DFT results

[PBEsol] CsNa2BiF6 [R3]: isotropic shear modulus μ (Hill approximation) = 12.23 GPa, E_Hill = 32.03 GPa, elastic stiffness coefficient c11 = 50.51 GPa, elastic stiffness coefficient c12 = 25.23 GPa, elastic stiffness coefficient c13 = 17.89 GPa
[MACE-MPA-0 (machine-learned potential)] Mn₃Be₃Se₄Te₂ [P3m1] (remark: not the ground state): isotropic shear modulus μ (Hill approximation) = 15.08 GPa, E_Hill = 40.69 GPa, elastic stiffness coefficient c11 = 59.70 GPa, elastic stiffness coefficient c12 = 23.32 GPa, elastic stiffness coefficient c13 = 37.04 GPa, elastic stiffness coefficient c33 = 120.6 GPa
[PET-MAD-S 1.6 (machine-learned potential)] AuSrBa₂ [P4/mmm]: isotropic shear modulus μ (Hill approximation) = 10.21 GPa, E_Hill = 25.63 GPa, elastic stiffness coefficient c11 = 40.21 GPa, elastic stiffness coefficient c12 = 3.54 GPa, elastic stiffness coefficient c13 = 10.03 GPa, elastic stiffness coefficient c33 = 29.42 GPa
[PET-MAD-S 1.6 (machine-learned potential)] GaTl₂NaF₆ [P3̄m1]: isotropic shear modulus μ (Hill approximation) = 8.92 GPa, E_Hill = 22.14 GPa, elastic stiffness coefficient c11 = 32.18 GPa, elastic stiffness coefficient c12 = 9.92 GPa, elastic stiffness coefficient c13 = -1.36 GPa, elastic stiffness coefficient c33 = 49.73 GPa
[PBEsol] ordered Na₂Se₀.₂₅S₀.₇₅ [Pm3̄m]: isotropic shear modulus μ (Hill approximation) = 17.69 GPa, E_Hill = 44.08 GPa, highest phonon frequency at q = 0 for the cell used in the calculation = 249.4 cm^-1, mixing energy relative to Na₂Se and Na₂S in the Fm3̄m structure = 3.250 meV/atom, Hill-averaged Poisson ratio = 0.246, longitudinal wave velocity of the polycrystalline aggregate = 4.984 km/s
[r2SCAN] VRbOBr₄ [C2]: isotropic shear modulus μ (Hill approximation) = 5.24 GPa, E_Hill = 13.26 GPa, Hill-averaged Poisson ratio = 0.265, longitudinal wave velocity of the polycrystalline aggregate = 2.087 km/s, aggregate shear-wave velocity V_S = 1.180 km/s, θ_D from elastic constants = 126.1 K
[MACE-MPA-0 (machine-learned potential)] PdPtTi₂ [Cmmm]: isotropic shear modulus μ (Hill approximation) = 53.47 GPa, E_Hill = 145.7 GPa, Hill-averaged Poisson ratio = 0.362, longitudinal wave velocity of the polycrystalline aggregate = 4.839 km/s, aggregate shear-wave velocity V_S = 2.250 km/s, θ_D from elastic constants = 301.8 K
[SevenNet-0+D3(BJ) (machine-learned potential)] Hf₂GeSiO₈ [C2/m]: isotropic shear modulus μ (Hill approximation) = 116.1 GPa, E_Hill = 299.6 GPa, Hill-averaged Poisson ratio = 0.290, longitudinal wave velocity of the polycrystalline aggregate = 7.160 km/s, aggregate shear-wave velocity V_S = 3.895 km/s, θ_D from elastic constants = 589.1 K